First-principles data

orthorhombic Er2B2O5Cl2 (Pbam, #55) / r2SCAN meta-GGA / mean atoms-in-molecules (AIM) basin volume for Er: 13.2 Å^3 / mean atoms-in-molecules (AIM) basin volume for B: 1.7 Å^3 / mean atoms-in-molecules (AIM) basin volume for O: 16.7 Å^3 / mean atoms-in-molecules (AIM) basin volume for Cl: 34.2 Å^3
triclinic C12H12N2O3 (P-1, #2) / r²SCAN+rVV10 / mean atoms-in-molecules (AIM) basin volume for C: 9.6 Å^3 / mean atoms-in-molecules (AIM) basin volume for H: 5.8 Å^3 / mean atoms-in-molecules (AIM) basin volume for O: 16.6 Å^3 / mean atoms-in-molecules (AIM) basin volume for N: 10.3 Å^3
Nb-1212 (Sr2GdCu2NbO8) (I4/mcm, #140) / r²SCAN+U / mean atoms-in-molecules (AIM) basin volume for Sr: 16.2 Å^3 / mean atoms-in-molecules (AIM) basin volume for Gd: 13.6 Å^3 / mean atoms-in-molecules (AIM) basin volume for Cu: 9.5 Å^3 / mean atoms-in-molecules (AIM) basin volume for Nb: 8.8 Å^3 / mean atoms-in-molecules (AIM) basin volume for O: 12.6 Å^3
Ti6ZnAl (P4/mmm) / r2SCAN meta-GGA / mean atoms-in-molecules (AIM) basin volume for Ti: 14.5 Å^3 / mean atoms-in-molecules (AIM) basin volume for Zn: 21.6 Å^3 / mean atoms-in-molecules (AIM) basin volume for Al: 22.3 Å^3